DFT results

Crystal	Symmetry	Case	Method	Remark	Result
orthorhombic HfTe$_5$	Cmcm, orthorhombic	Ta$_{Hf}$ center, 1 in 6	DFT-PBEsol	-	theoretical gap between filled and empty levels 0.000 eV
trigonal LaCoZn	P31m, trigonal	-	HSEsol	-	density of states within about 0.4 eV of the Fermi level 0.512 states/eV per atom
La2Rh4NiAs3	C222	Pb substituting for As (4-fold site), 1 in 9	DFT-r2SCAN	-	lattice constant a 5.982 Å; lattice constant b 5.969 Å; lattice constant c 10.32 Å; mean distance from the doped site to its 4 nearest neighbours 2.672 Å; change in volume per atom 1.827 %
hexagonal HfZr$_2$	P6/mmm, hexagonal	(10$\bar{1}$0) slab, 8.6 Å film	r2SCAN+D3(BJ)-ATM	-	surface energy 2.31 J/m2
hexagonal Ti$_3$Ir$_2$NiGa$_3$	P$\bar{6}$2m, hexagonal	-	DFT (LDA)	-	density of states within about 0.4 eV of the Fermi level 0.497 states/eV per atom
tetragonal Ba$_2$TiNbO$_6$	P4/mmm, tetragonal	neutral V$_{O}$ center (next to 2 Ti), 30-atom cell	DFT-PBEsol	-	density of states within about 0.4 eV of the Fermi level 0.325 states/eV per atom
orthorhombic TaNb$_2$WSe$_8$	Pmm2, orthorhombic	neutral W$_{Ta}$ center, 48-atom cell, from the pure elements	HSE06+D3(BJ)	doubtful: it includes the strain energy of another functional's geometry	defect formation energy 0.85 eV
rhombohedral Ca$_2$SCl$_2$	R$\bar{3}$m, rhombohedral	-	DD-PBE0	-	theoretical band gap 6.02 eV
trigonal Ti$_3$Cr$_3$CN$_5$	P3m1, trigonal	P$_{N}$ center (site 1 of 5), 1 in 20	DFT-r2SCAN	not the ground state	substitution energy 4.51 eV
trigonal Rh$_5$Co$_8$Ni$_3$	P3m1, trigonal	Pt$_{Co}$ center (site 1 of 8), 4.17% Pt	DFT-PBEsol	-	lattice constant a 2.575 Å; lattice constant c 32.62 Å; mean distance from the doped site to its 12 nearest neighbours 2.551 Å; change in volume per atom 0.783 %
Y4Al2O	I4/mmm	-	DFT-PBEsol	-	lowest optical phonon at the zone centre (negative if imaginary) 88.73 cm⁻¹
tetragonal Ta$_4$W$_5$Mo	P4/mmm, tetragonal	Hf$_{Ta}$ center (site 1 of 2), 1 in 16	DFT-r2SCAN	-	substitution energy 0.77 eV
In4Al2N3P3	Cm	-	HSEsol	-	density of states within about 0.4 eV of the Fermi level 0.068 states/eV per atom
orthorhombic Nb$_5$Cr	Cmmm, orthorhombic	neutral V$_{Cr}$ center, 24-atom cell	DFT-r2SCAN	-	density of states within about 0.4 eV of the Fermi level 1.172 states/eV per atom
hexagonal FrSnAs	P6$_3$mc, hexagonal	-	DFT-r2SCAN	-	theoretical band gap 0.44 eV
rhombohedral TiNb$_3$C$_2$N$_2$	R3m, rhombohedral	-	DFT-HSE06	-	density of states within about 0.4 eV of the Fermi level 0.242 states/eV per atom
monoclinic WPO$_5$	C2/c, monoclinic	As$_{O}$ center (site 2 of 3), 1 in 20	DFT-PBEsol	-	substitution energy 4.97 eV
scheelite-type YAsO$_4$	-	-	DFT-HSE06	-	mean electron mass 0.47 m_e
triclinic InAl$_9$Sb$_{10}$	P1, triclinic	Ti$_{Al}$ center (site 9 of 9), 1 in 18	DFT-PBEsol	doubtful	theoretical widest gap near the Fermi level 0.399 eV
orthorhombic La$_4$Pt$_3$Ag	Pmm2, orthorhombic	-	r2SCAN+D3(BJ)-ATM	-	density of states within about 0.4 eV of the Fermi level 0.772 states/eV per atom
monoclinic LaAgGeTe$_3$	P2$_1$/m, monoclinic	neutral V$_{Te}$ center (next to 1 Ag, 2 Ge and 3 La), 24-atom cell, from the pure elements	PET-OMat-S (machine-learned potential)	-	defect formation energy 2.16 eV
monoclinic W$_2$S$_3$Te	Cm, monoclinic	-	optB86b-vdW	-	mean electron mass 0.51 m_e
rhombohedral Hf$_3$NbN$_4$	R$\bar{3}$m, rhombohedral	(11$\bar{2}$0) slab, 6.3 Å film	DFT-HSE06	-	theoretical band gap 0.00 eV
ScSH	P-6m2	(11-20) surface, 6.9 Å film	DFT-HSE06	-	distance between the film's outermost nuclei 5.565 Å; shortest distance between two atoms 1.873 Å
HfTa2C2	Immm	(010) surface, 4.3 Å film	DFT-r2SCAN	-	work function 3.73 eV
hexagonal V$_4$C$_2$PS	P$\bar{6}$m2, hexagonal	-	DFT-HSE06	-	density of states within about 0.4 eV of the Fermi level 0.416 states/eV per atom
L21 ErAu$_2$In	-	-	vdW-DF-cx+U	-	density of states within about 0.2 eV of the Fermi level 1.048 states/eV per atom; mean Fermi velocity 3.812 10⁵ m/s; spin polarisation near the Fermi level -58.57 %; largest spin moment on one atom 2.940 μB
orthorhombic LaSn	Cmcm, orthorhombic	(001) slab, 11.0 Å film	DFT-r2SCAN	-	surface energy 0.81 J/m2
trigonal NiAl	P3m1, trigonal	Fe$_{Ni}$ center (site 2 of 3), 8.33% Fe	DFT-PBEsol	-	density of states within about 0.4 eV of the Fermi level 0.639 states/eV per atom; spin polarisation near the Fermi level -21.06 %; net spin moment of the cell 3.394 μB; largest spin moment on one atom 2.487 μB
monoclinic SrFeO$_2$Cl	C2/m, monoclinic	neutral V$_{O}$ center (3-fold site), 30-atom cell, from the pure elements	DFT-r2SCAN	not the ground state	defect formation energy 3.51 eV
Ga6AlAs7	C2	neutral F interstitial, 56-atom cell	DFT-HSE06	-	theoretical widest gap near the Fermi level 1.517 eV; theoretical gap between filled and empty levels 0.000 eV
orthorhombic Ni$_2$SnAs	Pmmn, orthorhombic	(001) slab, 6.5 Å film	DFT (LDA)	doubtful	density of states within about 0.2 eV of the Fermi level 0.675 states/eV per atom